Crystal & Symmetry & System & Method & Remark & Result \\
\hline
As1 In4 P3 & P-43m, #215 & point defect C_i, an ordered alloy, with the pure elements as reservoirs & rev-vdW-DF2 with HSE06 band edges & a lower state may be missing; not checked against measurements & defect formation enthalpy with the Fermi energy at midgap 4.34 eV; stable charge state q at midgap E_F 1 e \\
α-quartz SiO2 & - & C_Si–P_Si, charge +1, C1 symmetry, local vibrational mode: the 3rd highest of 4, mainly a stretch of O-P & r²SCAN & its lab check passed, but had no case like this & ω_harm 1300 cm⁻¹; ¹⁸O-labelled mode wavenumber in the harmonic approximation (label replacing one ¹⁶O at 1.46 Å from the P of the defect) 1268 cm⁻¹ \\
rutile GeO2 & P42/mnm & vacancy of Ge next to a vacancy of O, in its lowest form at each charge & HSE06 & not checked against measurements & trace of the relaxation volume tensor for q = -1, E_F at the VBM 5.9 Å3; Ω_rel for q = -1 with E_F at the conduction-band minimum -2.6 Å3 \\
Y in place of Zr at the 180° domain wall on (100) in polar orthorhombic (Pca21) ZrO2 & - & with the tetragonal pattern reversed and the polar layers in register, charge -1, defect at (0, 0, 0) of the non-polar parent's cell, one defect per 51 Å² of wall & HSE06 on r2SCAN+rVV10 geometries & not checked against measurements; uncorrected for its images' field, which can attract the wall & E_bind (defect–wall, positive when attractive) 0.096 eV; energy difference between the two domains (absolute value) 0.001 eV \\